| Formula | Symmetry | Case | Method | Result | measured |
|---|---|---|---|---|---|
| Ni2ZnO4 | I41/amd | - | HSE06 | electronic band gap at the HSE06 level 1.63 eV | - |
| TaSiTeI7 | C2/m | - | r2SCAN+D4 | E_f -0.4 eV per atom | - |
| Mg2CaSi2 | P4/mmm | without spin polarization | r2SCAN | atomic volume 21 Å³/atom | - |
| Al8CuFe4 | I4/mmm | - | r2SCAN | atomic volume 13 Å³/atom | - |
| diphosphorus pentoxide | R-3m | - | r2SCAN+rVV10 | crystallographic density Dx 3.05 g/cm³; cohesive energy per atom 5.16 eV per atom | P4O10 (H-form, R3c): density = 2.3 g/cm³; P4O10 (amorphous): cohesive energy = 1626.8 kcal/mol, or 5.0389 eV per atom (atomization enthalpy at 298 K, thermochemical enthalpies) |
| TaTlO4 | Pnc2 | - | DD-r2SCANH with spin-orbit coupling | DD-r2SCANH minimum direct gap minus fundamental gap 0.06 eV | - |
| In5IrK | P4/mmm | - | r2SCAN | magnetic moment 0.0 μB/atom | - |
| TcCrSr2O6 | Cmc21 | - | r2SCAN+U | highest magnetic moment on any atom 2.21 Bohr magnetons; magnetisation μ0M 0.09 T; magnitude of the spin polarization at the Fermi level 100 %; magnetic energy difference ΔE = E_other − EFM (lowest-energy other order) -143 meV per magnetic atom | - |